Calculated properties

With DFT-LDA, we obtain for cubic RuScCa$_{2}$O$_{6}$ (space group Fm$\bar{3}$m) (remark: not the ground state) a density of states within about 0.2 eV of the Fermi level of 0.505 states/eV per atom, a spin polarisation near the Fermi level of 5.10 % and a largest spin moment on one atom of 0.717 μB.
Calculations on Sc6NiPd2Zn3 (space group Cmmm) with DFT (r2SCAN) yield a bulk modulus of 98 GPa.
Calculations on InAlP2 (space group I-42d) (+3% biaxial strain in the (001) plane) with hybrid DFT (HSE06) (remark: without LO-TO splitting) yield a highest zone-center phonon of 422 cm⁻¹.
Calculations on half-Heusler SnIrNb with DFT (PBEsol) (remark: doubtful) yield a static dielectric constant of 31.8.
With DFT (PBEsol), we obtain for hexagonal NaGeSb (space group P6$_{3}$mc) an elastic constant C44 of 12.90 GPa, a Poisson's ratio (Hill average) of 0.257, a longitudinal speed of sound in a polycrystal of 3.458 km/s, a transverse speed of sound in a polycrystal of 1.977 km/s and an elastic Debye temperature of 217.1 K.
With DFT (PBEsol), we obtain for Al2GaB2P5 (space group Cm) (+4.5% uniaxial strain along [010], other dimensions held) (remark: without LO-TO splitting) a highest zone-center phonon of 677 cm⁻¹.
Calculations on Hf2TiPt9 (space group P-3m1) (-2.25% biaxial strain in the (0001) plane) with PET-OMAD-S (machine-learned potential) yield an energy relative to the unstrained cell of 24.77 meV/atom and a mean in-plane stress, positive in tension of -12.17 GPa.
Calculations on hexagonal SnTaSe$_{2}$ (space group P$\bar{6}$m2) with DFT (PBEsol) yield an elastic constant C13 of 24.51 GPa, an elastic constant C33 of 177.8 GPa, an elastic constant C44 of 5.72 GPa, a Drude plasma energy (mean over directions) of 4.008 eV, a Drude plasma energy (in the basal plane) of 4.657 eV and a Drude plasma energy (along c) of 2.192 eV.